DFT results

- BeSn2Si2O7 [P-421m]: HSE06 calculated band gap 3.87 eV
- Cu3TaSe2S2 [F-43m]: DD-r²SCANH with spin-orbit coupling calculated band gap 2.90 eV